r²SCAN predicts that Ba$_4$SrMg$_5$ (space group P4/mmm, no. 123) has a Ba 5p orbital occupancy per atom of 6.0 and a barium 5p band centre (filled states only, Fermi level at zero) of -14.24 eV.
r²SCAN gives CuZnSb$_2$ (space group Amm2, no. 38) a Cu 3d orbital occupancy per atom of 9.8, a copper 3d band centre (filled states only, Fermi level at zero) of -3.28 eV, a Zn 3d orbital occupancy per atom of 10, a zinc 3d band centre (filled states only, Fermi level at zero) of -7.79 eV, a Sb 5s orbital occupancy per atom of 1.9 and an antimony 5s band centre (filled states only, Fermi level at zero) of -9.26 eV.
r²SCAN predicts that AgGaGeO$_4$ (space group I-4, no. 82) has an Ag 4d orbital occupancy per atom of 9.9, an Ag 4d-band center vs. VBM (occupied states) of -1.31 eV, a Ga 4s orbital occupancy per atom of 0.5, a Ga 4s-band center vs. VBM (occupied states) of -6.87 eV, a Ga 4p orbital occupancy per atom of 0.8 and a Ga 4p-band center vs. VBM (occupied states) of -4.41 eV.
r2SCAN+rVV10 gives Fr$_5$InCl$_6$ (space group C2/m, no. 12) an In 5s orbital occupancy per atom of 1.9, an In 5s-band center vs. VBM (occupied states) of -1.87 eV, an In 5p orbital occupancy per atom of 0.7, a Cl 3p orbital occupancy per atom of 5.7 and a Cl 3p-band center vs. VBM (occupied states) of -1.67 eV.
r²SCAN predicts that YbIr$_2$ (space group Fd-3m, no. 227) has an Yb 5d orbital occupancy per atom of 2.1, an ytterbium 5d band centre (filled states only, Fermi level at zero) of -3.25 eV, an Yb 4f orbital occupancy per atom of 13.5, an ytterbium 4f band centre (filled states only, Fermi level at zero) of -0.87 eV, an Ir 5d orbital occupancy per atom of 7.9 and an iridium 5d band centre (filled states only, Fermi level at zero) of -2.98 eV.
r²SCAN gives ZrS$_2$ (space group Fd-3m, no. 227) a Zr 4d orbital occupancy per atom of 2.6, a S 3p orbital occupancy per atom of 4.6 and a S 3p-band center vs. VBM (occupied states) of -2.14 eV.
r²SCAN predicts that La2Rh2Cu (space group C2/c) has a La 5d orbital occupancy per atom of 2.2, a lanthanum 5d band centre (filled states only, Fermi level at zero) of -2.45 eV, a La 4f orbital occupancy per atom of 0.2, a lanthanum 4f band centre (filled states only, Fermi level at zero) of -2.04 eV, a Rh 4d orbital occupancy per atom of 8.4 and a rhodium 4d band centre (filled states only, Fermi level at zero) of -2.40 eV.
r2SCAN+U+rVV10 gives Cs$_3$CuBr$_5$ (space group I422, no. 97) a Cs 5p orbital occupancy per atom of 6.0, a Cs 5p-band center vs. VBM (occupied states) of -6.62 eV, a Cu 3d orbital occupancy per atom of 9.4, a Cu 3d-band center vs. VBM (occupied states) of -3.40 eV, a Br 4p orbital occupancy per atom of 5.7 and a Br 4p-band center vs. VBM (occupied states) of -1.09 eV.